DFT results

PET-OMat-S (machine-learned potential) gives Zn5S3Te2 (C2) (-1.5% [010] uniaxial strain) a minimum optical phonon frequency ω_min at the Γ point (imaginary modes negative) of 70.40 cm-1.

TM predicts that Ti2ZnN MAX phase (biaxially strained by +2% in the (0001) plane, cell otherwise fixed) has a D(E) averaged from about 0.2 eV below to about 0.2 eV above EF of 0.486 states/eV per atom, a strain energy per atom of 11.28 meV atom⁻¹ and a half-trace of the in-plane stress tensor (compression negative) of 7.239 GPa.

r²SCAN gives Cu2GeSTe2 (Imm2) (+3% uniaxial strain along [001]) a minimum optical phonon frequency ω_min at the Γ point (imaginary modes negative) of 54.52 cm-1.

LDA+U predicts that Ba2AuO2Cl (R-3m) has an electron band mass of 0.66 m0.

r²SCAN gives LiZrIrGe (F-43m) a formation energy per atom of -0.86 eV atom⁻¹.

GGA-PBEsol predicts that CaCuF6 (R-3) (+0.8% biaxial strain in the (0001) plane) has a spin polarisation near the Fermi level of 99.98 %, a highest spin moment of any atom of 0.518 Bohr magnetons, a strain energy per atom of 0.155 meV atom⁻¹ and a half-trace of the in-plane stress tensor (compression negative) of 0.162 GPa.

HSE06 predicts that Rb3K3Hg3Te2Se (Imm2) (under 1 GPa) has a calculated bandgap energy of 2.51 eV.

GGA-PBEsol gives Cs4Au2PBi (Amm2) a transverse elastic wave velocity in the polycrystal of 0.874 km s⁻¹ and a ΘD (elastic) of 87.15 K.

r²SCAN gives Ca2CdO3 (P-3m1) (lattice fixed to that of Ca2MgO3) (remark: without LO-TO splitting) a maximum zone-center phonon frequency (no LO-TO splitting) of 568 cm-1.

r²SCAN gives Bi2LuO4F (C2/m) a total (electronic + ionic) dielectric constant of 49.7.

TASK gives SrInAlTe2Se2 (Pnc2) an electron band mass of 0.26 m0.

GGA-PBEsol gives Sc2S3 (C2/c) a Voigt–Reuss–Hill shear modulus of 42.49 GPa, a polycrystalline Young's modulus (Hill) of 104.7 GPa, a Poisson's ratio (Voigt–Reuss–Hill average) of 0.232, a longitudinal acoustic velocity (polycrystalline average) of 6.355 km s⁻¹ and a transverse elastic wave velocity in the polycrystal of 3.754 km s⁻¹.